When a Na interstitial in tetragonal Na2Ga2ThSi3O12 in I4_1/acd is calculated with r2SCAN, the binding energy (BE) of one additional Na atom is -2.95 eV, the insertion voltage for a single Na atom is -2.95 V, the relaxation volume of one Na interstitial is 17.7 Å3, the change in total cell magnetisation on addition of one sodium atom is 0.89 Bohr magnetons and the onset potential for sodium insertion is -2.95 V.